Crystal	Space group	System	Method	Result	experimental value
MgAu2Al	Fm-3m	-	RPA@r2SCAN	formation energy from the elements -0.46 eV per atom	-
L12 titanium trialuminide	Pm-3m	-0.5% uniaxial strain along [110]	r²SCAN	calculated band gap Eg 0.00 eV	unstrained TiAl3 (phase not stated): band gap 0 eV (metallic, no gap)